Computed values

| Compound | System | Theory | Remark | ¹⁷O quadrupole coupling constant (C_Q) [MHz] | η (EFG) |
|---|---|---|---|---|---|
| amorphous InGaZnO4 | O atom (bonded to 3 In at 2.06 to 2.13 Å), defect-free, quenched sample 7 | r²SCAN | such values missed their lab check; a learned potential made the glass; the sign means little, as η is near 1 | 4.79 | 0.91 |